Simulation summary

Q: What does r²SCAN give for a neutral Y vacancy (next to 12 Ni and 4 Y) in MgY3Ni8 (Cm) (36-atom cell)?
A: The DOS within ~0.4 eV of E$_F$ is 0.836 states/eV per atom.

Task: estimate the PET-MAD-S 1.6 (machine-learned potential) result for a Zr$_4$ZnSb(101) slab (P4/mcc) (6.5 Å thick).
Answer: surface formation energy 1.56 J/m^2